Task: estimate the r2SCAN+rVV10 with HSE06 band edges result for CdZnTe₂ (100) [zincblende (110)] on zinc selenide (110).
Answer: hole barrier from CdZnTe₂ into ZnSe 0.64 eV and electron barrier from ZnSe into CdZnTe₂ -0.18 eV

Q: What does r2SCAN+rVV10 give for gallium antimonide (100) on zinc tin antimonide (100), coincidence cell 3 (remark: not checked against measurements)?
A: The hole barrier from GaSb into ZnSnSb₂ is -0.13 eV and the electron barrier from ZnSnSb₂ into GaSb is 0.11 eV.

Q: What does r2SCAN+rVV10 with HSE06 band edges give for Fm-3m MgO(100) on Fm-3m BaO(100)?
A: The hole barrier from MgO into BaO is -1.10 eV and the electron barrier from BaO into MgO is 2.37 eV.

Q: What does r2SCAN+rVV10 with HSE06 band edges give for Ba₂ZrS₄ (001) on AgIn₅Se₈ (001)?
A: The hole barrier from Ba₂ZrS₄ into AgIn₅Se₈ is 0.19 eV and the electron barrier from AgIn₅Se₈ into Ba₂ZrS₄ is 0.37 eV.